| compound | symmetry | case | theory | remark | result |
|---|---|---|---|---|---|
| SrCuZn3 (100) | Cmcm | 6.0 Å thick layer | r2SCAN meta-GGA | - | surface energy 0.83 J/m² |
| Ni3AgSn3 | Cm | - | r2SCAN meta-GGA | - | electronic DOS in a window of about ±0.2 eV centered on the Fermi energy 0.492 states/eV per atom |
| W2Ru5Ir | I4/mmm | neutral Ru-site vacancy (next to 8 Ru and 4 W), 32-atom simulation cell | SOGGA | - | electronic DOS in a window of about ±0.4 eV centered on the Fermi energy 0.821 states/eV per atom |
| Ba2Au | I4/mmm | - | r2SCAN meta-GGA | - | unit-cell parameter a 4.062 Å; cell length c 15.26 Å |
| Rh6PtGa | C2/m | neutral Pt-site vacancy, 32-atom supercell, elemental reference states | r2SCAN+D3(BJ)-ATM | - | E_f 1.75 eV |
| Ir2Co8NiPt | C2 | - | BEEF-vdW | doubtful: it includes the strain energy of another functional's geometry | heat of formation 0.06 eV per atom |
| orthorhombic NiGe (110) | - | 8.7 Å thick layer | BEEF-vdW | doubtful: it includes the strain energy of another functional's geometry | surface energy 1.56 J/m² |
| L12 Mn3Sb | Pm-3m | - | HSE06 hybrid DFT | - | computed electronic band gap 0.00 eV |